First-principles data

When an O vacancy in the interfacial region of orthorhombic Hf₀.₅Zr₀.₅O₂(100) on amorphous SiO₂ (1.8 Å into the amorphous SiO2 from interface 1, total charge 0, reaction: Si-Si + HF → Si-F + H-Si) is calculated with r2SCAN + harmonic transition-state theory (remark: one path at one site in one model; an end point may not be fully relaxed; may include a change elsewhere in the stack; the path dips below its end; the products have a lower arrangement; only H's modes are counted; no tunnelling; not checked against measurements), the reverse H/D kinetic isotope effect at 125 °C is 2.3 and the reverse H/D kinetic isotope effect at 400 °C is 1.8.